Simulation summary

PBEsol gives LiNbO3 in P4mm a strong-absorption onset (α = 10 μm⁻¹) of 3.688 eV, a spectral reflectance at 589 nm of 16.93 %, a n(589 nm) of 2.398, an extinction coefficient k at 589 nm of 0.000, a n(193 nm) of 1.193 and an extinction coefficient k at 193 nm of 1.187. In the lab, LiNbO3 (R3c) shows a refractive index of 2.2 (at 1060 nm, 298 K).
HSE06 predicts that Ba2MgSe3 in Immm has a strong-absorption onset (α = 10 μm⁻¹) of 3.559 eV, a spectral reflectance at 589 nm of 17.23 %, a n(589 nm) of 2.419, an extinction coefficient k at 589 nm of 0.000, a n(193 nm) of 2.690 and an extinction coefficient k at 193 nm of 1.562.
r2SCAN gives PbBiO₂I in I4mm a strong-absorption onset (α = 10 μm⁻¹) of 2.845 eV, a spectral reflectance at 589 nm of 22.59 %, a n(589 nm) of 2.812, an extinction coefficient k at 589 nm of 0.000, a n(193 nm) of 1.695 and an extinction coefficient k at 193 nm of 1.927.
r2SCAN gives K₂TiTeO₆ in Fm3̄m a strong-absorption onset (α = 10 μm⁻¹) of 3.258 eV, a spectral reflectance at 589 nm of 16.56 %, a n(589 nm) of 2.372, an extinction coefficient k at 589 nm of 0.000, a n(193 nm) of 1.529 and an extinction coefficient k at 193 nm of 0.600.